First-principles data

HSE06 hybrid DFT run on Al₀.₆₇Sc₀.₃₃N (wurtzite), Lu content 12.5% of cation sites, fully relaxed, single Al₂₆Sc₁₆Lu₆N₄₈ SQS, single domain (remark: the same calculation in r2SCAN+rVV10 missed its lab check) finished: piezoelectric strain coefficient d33 = 38.7 pm/V, piezoelectric strain coefficient d31 = -13.9 pm/V, piezoelectric strain coefficient d15 = -1.8 pm/V, film piezoelectric modulus d33,f under substrate clamping, along c = 17.13 pm/V
transition-state theory on ωB97M-V//r2SCAN+rVV10 run on a-HfO₂ with an OH site density of 6.7 sites/nm², reaction O-H* + Hf(NEtMe)4 → O-Hf(NEtMe)3* + HNEtMe (Hf(NEtMe)4 = tetrakis(ethylmethylamido)hafnium) at a full inhibitor layer of acetylacetone (enol) (bound by Hacac + OH* → C5H7O2* + H2O; 3.3 per nm²), less one molecule per cell,, 1.19 nm² supercell, gas pressure 10 Pa (remark: not checked against measurements; one patch of a glass that a learned potential made; with estimated vibrations) finished: log10(k_rev/s⁻¹) at 250 °C = 12.4, log10 of the reactive sticking coefficient at 250 °C = -17.2
PBEsol ΔSCF on r2SCAN+rVV10 geometries run on bare, unpassivated NiSi(010) (space group No. 62, Pnma setting, b shortest), Cl atom (in Cl3Ta; bonded to Ta, and to Ni of the surface; one of 2 alike) of reacted TaCl5 (split into Cl3Ta (on Ni and Si) and 2 × Cl (on Si)), adsorption density 0.89 nm⁻² (remark: its lab check passed, but had no case like this; the thin slab distorts; the surface is metastable, as it has a lower form; other products may be lower) finished: BE(Cl 2p3/2) relative to the Fermi edge with single-line experimental calibration = 199.27 eV
rev-vdW-DF2 run on intralayer interstitial C in free-standing monolayer HfS₂ (1T phase) (remark: the same atoms are lower as another defect; not checked against measurements) finished: formation energy when neutral (from graphite) = 3.90 eV
r2SCAN + a Boltzmann size-effect model run on AlCNb₂ MAX phase, (11-20) single crystal, transport along [1-100], fully diffuse surface scattering (p = 0) (remark: not checked against measurements; its bulk resistivity comes from a calculation that missed its lab check) finished: thin-film resistivity at 295 K and 5 nm thickness = 23.9 μΩ·cm, thin-film resistivity at 295 K and 10 nm thickness = 17.9 μΩ·cm, thin-film resistivity at 295 K and 20 nm thickness = 14.7 μΩ·cm
r2SCAN meta-GGA run on low-density a-InGaZnO₄ model with ρ = 5.53 g·cm⁻³, O atom (neighbours Ga at 1.86 Å (which has 3 O), Zn at 2.04 Å (5 O), Zn at 2.05 Å (4 O), Zn at 2.06 Å (5 O); 2.8 Å from the defect) at an O vacancy (charge +1; the missing O was bonded to 2 In and 1 Ga; nearest metals Ga at 1.8 Å, In at 2.4 Å, In at 3.0 Å, Zn at 3.1 Å and In at 3.4 Å) (remark: a learned potential made the glass; it may ionize in a larger cell; this form is never the stable one in HSE06) finished: local s spin magnetization inside the PAW sphere = 0.009 electrons, p-orbital spin population in the atom's PAW sphere = 0.064 electrons
optB88-vdW//rev-vdW-DF2 run on CH₃NCCH₂ adsorbed on the Si-terminated NiSi₂(111) surface (remark: the same calculation in rev-vdW-DF2 missed its lab check on binding energies) finished: adsorption free energy in the harmonic approximation at 200 °C and 10 Pa = -0.64 eV, adsorption free energy in the harmonic approximation at 300 °C and 10 Pa = -0.35 eV, adsorption free energy in the harmonic approximation at 400 °C and 10 Pa = -0.05 eV
PBEsol on rescaled r2SCAN geometries run on Al (Fm-3m), freestanding 1.15 nm thick membrane with (111) surface orientation, made, 5 atomic planes, ordered array of 7.3 O adatoms per nm² on the upper surface, at 300 K, current flow in the [10-1] direction (remark: not checked against measurements) finished: ballistic-limit G/W = 12.9 G₀/nm, ballistic electrical conductance divided by cross-section area = 0.864 ×10¹⁵ S/m², (G_bal/A)/(G_bal/A)_bulk = 0.594, electrical conductivity normalized to the bulk value for the same constant relaxation time = 0.345, fraction of the adsorbate-free film's ballistic conductance along the same lattice direction = 0.630
r2SCAN with HSE06 band edges run on diamond (C), substitutional Ga (remark: such peaks were too low in GaN; this method missed its lab check on levels) finished: peak photon energy emitted if electron capture by the 0 charge state is radiative = 3.82 eV
transition-state theory on ωB97M-V//PBE0-D3(BJ) with Lindemann falloff run on the gas-phase reaction HiPr-amd → CH3CH(CH3)NC(CH3)NC(CH3)CH3 + H2, HiPr-amd: N,N'-diisopropylacetamidine (remark: this method missed its lab check on main-group rates) finished: log₁₀ of the unimolecular rate constant k_uni (s⁻¹) at 300 °C in 100 Pa of N₂ = -8.3
LAK on r2SCAN geometries run on amorphous 2:1:1 indium-gallium-zinc oxide, Ga atom (bonded to 6 O; to 5 O without the defect; 2.83 Å from the defect) at interstitial H (charge +1; as a hydroxyl; nearest metals In at 2.6 Å, In at 2.8 Å, Ga at 2.8 Å, In at 2.9 Å and Ga at 3.1 Å) (remark: such values missed their lab check; a learned potential made the glass; the sign means little, as η is near 1) finished: ⁷¹Ga quadrupole coupling constant (C_Q) = 4.0 MHz
transition-state theory on RPBE run on adsorbed Au monomer on TiN(111) precovered with one monolayer of O in the positions of the next N atoms (remark: the same calculation in r2SCAN+rVV10 missed its lab check on barriers; the adatom is metastable, as it's lower once it enters or rearranges the surface; an idealized termination; the prefactor is assumed, and may be tenfold off; only a scale, as the barrier is under 3 kT) finished: hopping rate per path in the easiest direction at 25 °C = 7.3e+11 s⁻¹, hopping rate per path in the easiest direction at 100 °C = 1.4e+12 s⁻¹, hopping rate per path in the easiest direction at 250 °C = 3.2e+12 s⁻¹, hopping rate per path in the easiest direction at 400 °C = 5.4e+12 s⁻¹
binary-encounter-Bethe (BEB) theory on Hartree-Fock orbitals with an ωB97M-V threshold run on gaseous Ag(CO), name: carbonylsilver (remark: not checked against measurements; Hartree-Fock's electronic state may differ from DFT's) finished: 8 eV total electron ionisation (EI) cross-section = 0.358 Å², 10 eV total electron ionisation (EI) cross-section = 0.907 Å², 12 eV total electron ionisation (EI) cross-section = 1.33 Å², 15 eV total electron ionisation (EI) cross-section = 1.93 Å², 20 eV total electron ionisation (EI) cross-section = 3.33 Å², 30 eV total electron ionisation (EI) cross-section = 5.49 Å²
rev-vdW-DF2 run on clean NiAl(110) with adsorbed W(CO)₆, 1.08 intact molecules per nm² (remark: at best metastable, as a reacted form is lower in r2SCAN+rVV10) finished: min. d(C–Ni), adsorbate C to surface Ni = 1.84 Å
DFT (PBEsol) run on amorphous SiO2 with 4.1 OH per nm², band of the antisymmetric Si-O stretch of O bonded to two Si (mixed with the rock of CH3 bonded to N; one mode per cell) at the reacting site after the step O-H* + SiMe3(NMe2) → O-SiMe2(NMe2)* + CH4, 1.5 nm² cell (remark: one small patch, and a learned potential made the glass; the product may have lower forms) finished: average length of the bonds undergoing the stretching vibration = 1.630 Å
ωB97M-V/SMD//B3LYP-D4 with 12 explicit outer waters run on complexation reaction [CrO₂(O₂)(H₂O)] + H₂O₂ ⇌ [CrO(O₂)₂(H₂O)] + H₂O in aqueous medium, ligand, in any protonation state: peroxide (remark: not checked against measurements, and ωB97M-V/SMD's mean absolute error on binding constants is 1.8 log units) finished: log10 equilibrium constant (25 °C) = 3.8, standard free energy of reaction (ΔG°_r, 25 °C) = -21.4 kJ mol⁻¹
r2SCAN+rVV10 run on isolated slab with 6 metal-atom layers built from bulk ferroelectric Pca21 HfO₂ in the (001) orientation, polar axis ∥ c, per 1×2 cell of 52 Å²: 2 OH⁻ on the positive face, 2 H⁺ on the negative face, 1 Ba-for-Hf substitutions, 1 O vacancy, with Ba in the surface cation layer at the positive end of the polarization (remark: not checked against measurements) finished: solution energy (taking up rock-salt BaO and giving off monoclinic HfO2) = -1.859 eV per Ba
B2GP-PLYP-D3(BJ)//ωB97X-D3(BJ) run on the gas-phase ion-pair formation e⁻ + RhCl(CO)2 → Rh(CO)2⁺ + Cl⁻ + e⁻ (remark: not checked against measurements; a ground state's spin is unsure) finished: thermochemical threshold at 0 K = 8.11 eV
harmonic transition-state theory on rev-vdW-DF2 run on CH₂* → CH* + H* on Ir(111) (remark: this method missed its lab check on barriers; the saddle is mainly another motion than the bond's breaking) finished: base-10 logarithm of the forward reaction rate constant in s⁻¹ at 200 °C = 12.2, base-10 logarithm of the forward reaction rate constant in s⁻¹ at 300 °C = 12.3, base-10 logarithm of the forward reaction rate constant in s⁻¹ at 400 °C = 12.4, log10 of the reverse reaction rate per site in s⁻¹ at unit coverages and 300 °C = 5.1
r2SCAN+rVV10//rev-vdW-DF2 run on HBr adsorbed on Si-terminated C49-TiSi2(021) (axes a < c < b) (remark: the same calculation in rev-vdW-DF2 missed its lab check on binding energies; some starts fell apart, so it may be short-lived) finished: adsorption free energy in the harmonic approximation at 200 °C and 10 Pa = 0.75 eV, adsorption free energy in the harmonic approximation at 300 °C and 10 Pa = 0.95 eV, adsorption free energy in the harmonic approximation at 400 °C and 10 Pa = 1.16 eV
RPBE//r2SCAN+rVV10 run on Si(111) terminated with one H per outermost Si atom, etch step (*Si)SiH2Cl + H(g) → *Si• + SiH3Cl(g) (H• breaking the last Si-Si back bond), in-plane supercell area: 1.15 nm2 (remark: r2SCAN+rVV10 missed its lab check on barriers; no saddle was found; semilocal DFT tends to lower or remove radicals' barriers) finished: Ea,overall (largest rise from any state to a later one, incl. desorption) = 0.04 eV
optB86b-vdW on r2SCAN geometries run on MoP (P-6m2), Al in solid solution, Δμi ≤ 0 and vacancy E_f ≥ 0 as the only bounds on the rich limits, no limits from other compounds (remark: not checked against measurements) finished: equilibrium interstitial diffusion activation energy Q in the Mo-rich limit, measured from its lowest-energy site = 5.54 eV, equilibrium interstitial diffusion activation energy Q in the P-rich limit, measured from its lowest-energy site = 4.95 eV
ωB97X-D3(BJ) run on intermediate in the gas-phase oxidative addition of H₂ to RhCl(CO)₂ to give RhH₂Cl(CO)₂, S = 0, new bonds formed and old bonds not yet broken finished: H–H distance (breaking bond) = 0.81 Å, Mayer index for the H–H bond that undergoes scission = 0.73, Rh–H separation for the bond created by the reaction = 1.81 Å, Mayer bond order for the rhodium–hydrogen bond established in the course of the reaction = 0.28
r2SCAN+rVV10 run on Pt4 cluster adsorbed on clean ZrN(100), most favorable adsorption geometry found, cluster unreacted with the surface (remark: this method missed its lab check; the program warned about an electronic state) finished: E_detach (one atom to an isolated adatom) = 0.64 eV
PBE0-D3(BJ) run on gas-phase reaction BH2Ph → BH + C6H6 finished: modulus of the imaginary harmonic frequency of the transition structure = 604 1/cm, r‡(B···H), breaking = 1.337 Å, r‡(B···C), breaking = 2.024 Å, C-H distance of the forming bond at the TS = 1.263 Å
r2SCAN ΔSCF on r2SCAN+rVV10 geometries run on hydroxylated α-Al2O3(0001), with 15.3 bridging OH per nm², C atom (in C4H10AlO; bonded to 3 H and C; one of 2 alike) of the adsorbed product of the step O-H* + AlMe2(OiPr) → O-AlMe(OiPr)* + CH4, coverage 0.73 per nm² (remark: its lab check passed, but had no case like this; the product may have lower forms) finished: C 1s core-level binding energy (CLBE, from the surface's pre-adsorption vacuum level, aligned to one measured peak) = 288.99 eV
DD-r2SCAN + one-dimensional multiphonon theory with HSE06 coupling run on monoclinic O₂Zr, F interstitial, net spin moment: 1 μB for charge 0, 0 μB for charge -1, metastable defect configuration for charge -1 (remark: the host also self-traps holes; from an extrapolated curve; near or past the s-wave limit, so it only shows fast capture; such values missed their lab check badly, and real capture can be far faster) finished: direct non-radiative multiphonon capture cross-section for holes at room temperature, defect initially in charge state -1 = 3.4e-15 cm²
r2SCAN+rVV10 run on t-phase Hf₀.₅Zr₀.₅O₂ (space group P42/nmc) with 6.25 cation% Ti, epitaxial constraint: polar phase (001), biaxial strain 0%, orientation of lowest energy for this phase, 1 SQS, Hf₁₅Zr₁₅Ti₂O₆₄ (remark: not checked against measurements; the tetragonal cell is distorted, and is tetragonal only on average) finished: direction-averaged optical permittivity = 4.97
ωB97X-D3(BJ) run on gaseous ZnEt2⁺, doublet, cation of: diethylzinc (DEZ) finished: stockholder (Hirshfeld) charge on Zn = 0.59 e, net Hirshfeld charge on each C2H5 ligand = 0.21 e, Hirshfeld Nα − Nβ for the Zn atom = 0.03, Hirshfeld spin population on each ethyl ligand = 0.49
ωB97M-V//ωB97X-D3(BJ) run on gas-phase dissociation acac → CH3C(O)CHCO + CH3, parent molecule: the neutral radical of the acetylacetonato ligand (remark: not checked against measurements) finished: dissociation energy at 0 K = 1.22 eV
r2SCAN meta-GGA run on amorphous 1:2:1 indium-gallium-zinc oxide, O atom (bonded to 1 In, 1 Ga and 1 Zn; 3.94 Å from the defect) at an O vacancy holding two H (charge +2; as one H on metal and a hydroxyl; the missing O was bonded to 2 In, 1 Ga and 1 Zn; nearest metals Zn at 2.0 Å, Ga at 2.1 Å, In at 2.5 Å, In at 2.9 Å and Ga at 3.2 Å) (remark: not checked against measurements; a learned potential made the glass; without the cell's charged background, about 0.2 eV higher per unit of positive charge; with the core hole its sign may differ) finished: initial-state oxygen 1s core-electron binding energy minus its mean value in the film without defects = -0.13 eV, change in the atom's initial-state O 1s binding energy on introducing the defect = -0.21 eV
scalar-relativistic r2SCAN run on single gas-phase pair of neutral Zr and Sn atoms, lowest-energy state found, μ > 0 for Sn(δ+) polarity finished: dipole moment at a separation of 0.7 Å = -5.21 D, dipole moment at a separation of 0.8 Å = -5.28 D, dipole moment at a separation of 0.9 Å = -5.83 D, dipole moment at a separation of 1 Å = -6.32 D, dipole moment at a separation of 1.1 Å = -6.47 D, dipole moment at a separation of 1.2 Å = -6.22 D